Calculations on CaPtZn2 [P4/mmm] with r2SCAN+SOC yield a density of states N(E) averaged over approximately E_F ± 0.2 eV of 0.381 states/eV per atom.